Calculated properties

Pd12ZrGe2Si3 (P-6) | GGA-PBE | formation energy per atom -0.62 eV atom⁻¹
AuCu2AsSeS3 (Cm, no. 8) | PET-OMat-S (machine-learned potential) | formation energy per atom -0.08 eV atom⁻¹